DFT results

DFT-PBEsol predicts that GeSiC2 in P-4m2 (at 2 GPa) has a min. optical phonon freq. at Γ (imag. as negative) of 282.8 1/cm, an average electronic part of the relative permittivity of 7.536, an average lattice thermal conductivity at 300 K of 230.6 W/(m K), a κ$_{ph}$(300 K) perpendicular to the c axis of 250.7 W/(m K), a κ$_{L}$ along the c axis at 300 K of 190.4 W/(m K) and an average κ$_{L}$ at 300 K (isotopically pure) of 361.2 W/(m K).
DFT-r2SCAN gives Ca$_{2}$PtGaO$_{6}$ in R$\bar{3}$, no. 148 (pressurized to 12 GPa) a min. optical phonon freq. at Γ (imag. as negative) of 75.92 1/cm.
DFT-HSE06 gives Na$_{2}$HgSiS$_{4}$ in I$\bar{4}$2m, no. 121 (-1.5% strain applied along the [110] axis) a min. optical phonon freq. at Γ (imag. as negative) of 47.42 1/cm.
DFT-r2SCAN predicts that NbAlCo4 in F-43m (remark: doubtful) has a min. optical phonon freq. at Γ (imag. as negative) of 93.30 1/cm.
PET-MAD-S 1.6+D3(BJ) (machine-learned potential) predicts that NaSnAs in P63mc has a min. optical phonon freq. at Γ (imag. as negative) of 44.03 1/cm.
DFT (LDA) gives AgSb3S6 in C2/m a min. optical phonon freq. at Γ (imag. as negative) of 36.42 1/cm.
PET-OMAD-S (machine-learned potential) gives Si4CGe3 in Amm2 a min. optical phonon freq. at Γ (imag. as negative) of 75.93 1/cm.
DFT-PBEsol gives RuCoAl in Cmcm, no. 63 a min. optical phonon freq. at Γ (imag. as negative) of -29.30 1/cm.
rVV10 gives BiInSb2S6 in Cm (at 8 GPa) a min. optical phonon freq. at Γ (imag. as negative) of 59.48 1/cm.
DFT-PBEsol predicts that La$_{4}$SnPb$_{3}$O$_{4}$ in I4mm, no. 107 has a min. optical phonon freq. at Γ (imag. as negative) of 31.89 1/cm.
DFT-HSE06 predicts that CuSi in Immm (at 7.5 GPa) has a min. optical phonon freq. at Γ (imag. as negative) of 85.32 1/cm.
DFT-r2SCAN gives double perovskite Cs$_{2}$InBiCl$_{6}$ a min. optical phonon freq. at Γ (imag. as negative) of -37.57 1/cm.
PET-OMat-S (machine-learned potential) predicts that CuAgHgSnSe$_{2}$Te$_{2}$ in C2, no. 5 ((010) plane strained biaxially by +0.8%) has a min. optical phonon freq. at Γ (imag. as negative) of 26.26 1/cm.
rVV10 gives CBrN in Pmmn, no. 59 (pressurized to 6 GPa) a min. optical phonon freq. at Γ (imag. as negative) of 89.03 1/cm.
MACE-MPA-0+D3(BJ) (machine-learned potential) gives copper metavanadate in P$\bar{1}$, no. 2 (-1% strain applied along the [001] axis) a min. optical phonon freq. at Γ (imag. as negative) of 100.9 1/cm.
DFT-r2SCAN gives AgCuAl$_{2}$O$_{4}$ in P$\bar{6}$m2, no. 187 a min. optical phonon freq. at Γ (imag. as negative) of 63.94 1/cm, an average electronic part of the relative permittivity of 5.298, a long-wavelength refractive index n$_{∞}$ averaged over polarisation directions of 2.302 and a birefringence n$_{∥}$ − n$_{⊥}$ relative to the optic axis of -0.216.
r²SCAN+D3(BJ) predicts that Sr$_{2}$CuZn in R3m, no. 160 (in the Ba$_{2}$CuZn lattice) has a min. optical phonon freq. at Γ (imag. as negative) of 60.38 1/cm.
PET-OMat-S (machine-learned potential) gives ordered LaP$_{0.25}$As$_{0.25}$Sb$_{0.5}$ in P2/m, no. 10 (-1% strain applied along the [001] axis) a min. optical phonon freq. at Γ (imag. as negative) of 66.17 1/cm.
DFT-r2SCAN predicts that potassium hexafluoroarsenate in R$\bar{3}$, no. 148 has a min. optical phonon freq. at Γ (imag. as negative) of 63.40 1/cm, an average electronic part of the relative permittivity of 1.965, a long-wavelength refractive index n$_{∞}$ averaged over polarisation directions of 1.402 and a birefringence n$_{∥}$ − n$_{⊥}$ relative to the optic axis of 0.012.
GFN1-xTB (tight binding) predicts that GaAl3As4 in P3m1 (on the lattice of InAl3As4) has a min. optical phonon freq. at Γ (imag. as negative) of 42.16 1/cm.
DFT (LDA) gives ZrFeRhGa in F$\bar{4}$3m, no. 216 (pressurized to 12 GPa) a min. optical phonon freq. at Γ (imag. as negative) of 218.2 1/cm.
DFT-PBEsol gives ordered CaCuSi$_{0.5}$Ge$_{0.5}$ in P$\bar{6}$m2, no. 187 a min. optical phonon freq. at Γ (imag. as negative) of 87.03 1/cm.
DFT-PBEsol predicts that Sn$_{2}$CuIn in P4/mmm, no. 123 (in the Ag$_{2}$CuIn lattice) has a min. optical phonon freq. at Γ (imag. as negative) of 24.84 1/cm.
PET-OMAD-S (machine-learned potential) predicts that PdAlTe$_{4}$ in C2/m, no. 12 ((001) plane strained biaxially by -0.8%) has a min. optical phonon freq. at Γ (imag. as negative) of 50.79 1/cm.
DFT-HSE06 gives BaEu$_{4}$Cd in P4/mmm, no. 123 (remark: doubtful: it relaxed to a cell whose proportions differ from the given one's by over 8%) a min. optical phonon freq. at Γ (imag. as negative) of 27.11 1/cm.
Stillinger-Weber (force field) gives zinc telluride in P6$_{4}$22, no. 181 (+2.25% strain applied along the [0001] axis) (remark: doubtful: it relaxed to a cell whose proportions differ from the given one's by over 8%) a min. optical phonon freq. at Γ (imag. as negative) of 53.01 1/cm.
DFT-r2SCAN predicts that HfAgGa in P$\bar{6}$m2, no. 187 (in the HfPdGa lattice) has a min. optical phonon freq. at Γ (imag. as negative) of 91.89 1/cm.
SevenNet-l3i5 (machine-learned potential) predicts that CsLaS2 in P63/mmc has a min. optical phonon freq. at Γ (imag. as negative) of 31.38 1/cm.
DFT-PBEsol predicts that gallium vanadate in I$\bar{4}$, no. 82 has a min. optical phonon freq. at Γ (imag. as negative) of 64.82 1/cm, an average electronic part of the relative permittivity of 2.856, a long-wavelength refractive index n$_{∞}$ averaged over polarisation directions of 1.690 and a birefringence n$_{∥}$ − n$_{⊥}$ relative to the optic axis of 0.008.
MACE-MPA-0 (machine-learned potential) gives ReFeB$_{2}$ in Amm2, no. 38 a min. optical phonon freq. at Γ (imag. as negative) of 115.6 1/cm.
DFT-PBEsol predicts that ordered TaSi$_{1.5}$Ge$_{0.5}$C$_{2}$ in I$\bar{4}$m2, no. 119 ((110) plane strained biaxially by -3%) has a min. optical phonon freq. at Γ (imag. as negative) of 42.21 1/cm.
DFT-PBEsol gives Ir$_{2}$CuTa in Fm$\bar{3}$m, no. 225 a min. optical phonon freq. at Γ (imag. as negative) of 156.0 1/cm.